Q³ α-cristobalite SiO2(101) surface (4.9 SiOH nm⁻²), band of the bend of OH bonded to Hf (the higher in wavenumber of 2 such; one mode per cell) at the reacting site after the step Hf-O-H* + SiMe3(NMe2) → Hf-O-SiMe3* + HNMe2 (earlier: HfCl4 binds at O-H and loses Cl as HCl, then H2O replaces the grafted group's Cl with OH, releasing HCl (three times)), 1.6 nm² per periodic cell / rev-vdW-DF2 (remark: such values missed their lab check in r2SCAN+rVV10; another conformer than in r2SCAN+rVV10; the product may have lower forms; less sure, as it couples to atoms that were held) / ω_harm 715 cm-1